Calculated properties

HSE12 run on rutile SnO2 [P42/mnm], (101) surface, 8.0 Å film (remark: doubtful: it includes the strain energy of another functional's geometry) finished: specific surface energy = 1.72 J m-2
LDA run on (11-20) Zn6NiIrBa2 surface [R-3m, no. 166], 6.6 Å film (remark: doubtful: it includes the strain energy of another functional's geometry) finished: specific surface energy = 1.39 J m-2